Compound  Space group  System  Functional  Computed widest gap near the Fermi level [eV]  Computed gap between filled and empty levels [eV]
trigonal Mg3S5Se3Zn5  P3m1, No. 156  -  DFT-HSE06  2.639  2.639
tetragonal MoO4Sr  -  barium substitutional on strontium, 1 in 8  DFT (LDA)  3.725  3.725
chalcopyrite N2SnZn  -  selenium substitutional on nitrogen, 1 in 16  r2SCAN+D3(BJ)-ATM  0.222  0.000
trigonal S5Se3Sn3Zr  P3m1, No. 156  neutral selenium antisite on the tin site (site 3 of 3), 36-atom cell  rVV10  0.618  0.618